Computed values

* amorphous indium tin oxide (In:Sn = 5:1 in atomic ratio) with interstitial hydrogen: HISS (remark: a learned potential made the glass; leaves out levels buried in the valence band) scatter (standard deviation) over sites of the occupied Kohn-Sham level of H, q = -1 0.25 eV
* amorphous tin zinc oxide (Sn:Zn = 2:1 in atomic ratio) with interstitial hydrogen: HISS (remark: a learned potential made the glass; leaves out levels buried in the valence band) scatter (standard deviation) over sites of the occupied Kohn-Sham level of H, q = -1 0.13 eV